First-principles data

| formula | case | method | remark | result |
|---|---|---|---|---|
| substitutional N on the O site in amorphous In-Zn-O (In:Zn = 5:1) | charge -1, as a nitride ion, with N bonded to In at 2.14 Å, In at 2.24 Å, In at 2.28 Å, In at 2.33 Å, In at 2.48 Å | DFT (r2SCAN) | a learned potential made the glass | highest harmonic wavenumber of the defect's atoms, with the host held 557 cm-1; Bader charge of that N -1.53 e |
| F_O in amorphous In-Ga-Zn-O (In:Ga:Zn = 5:1:6) | fluorine incorporated as fluoride, bridging two indium atoms at 2.08 and 2.08 Å, defect charge +1 | DFT (r2SCAN) | a learned potential made the glass | highest harmonic wavenumber of the defect's atoms, with the host held 512 cm-1; Bader charge of that F -0.79 e |